DFT results

We ran PBEsol on HSE06 geometries on Ga on Zn's site next to a vacancy of Zn in wurtzite ZnO (P63mc) (charge 0, spin 1/2, about C1 symmetry, nucleus: Zn with 4 O at 1.94 to 2.00 Å, 2.0 Å from the atom with the most spin) (remark: the isotropic part lacks core polarization) and found that its isotropic part of the zinc-67 hyperfine coupling is -13.5 MHz and its b(⁶⁷Zn) (hyperfine convention A∥ = a + 2b) is -2.01 MHz.

When the Sn_In–Zn_Ga pair in InGaZnO4 (No. 10) (Ga and Zn ordered in rows, charge +1, spin 1/2, on the In site with 6 O at a mean 2.19 Å, about Cs symmetry, nucleus: Zn with 4 O at 1.97 Å, part of the defect, 2.52 Å from the atom with the most spin) is calculated with r²SCAN on HSE06 geometries (remark: the isotropic part lacks core polarization), the isotropic part of the zinc-67 hyperfine coupling is -18.0 MHz and the b(⁶⁷Zn) (hyperfine convention A∥ = a + 2b) is 3.76 MHz.